PBEsol gives B diffusion along the Σ13 symmetric tilt grain boundary of bcc Mo with boundary plane (431) and tilt axis [-111] (remark: the same calculation in r2SCAN missed its lab check) an E_seg relative to the most stable bulk Mo site (negative = bound) of -2.59 eV.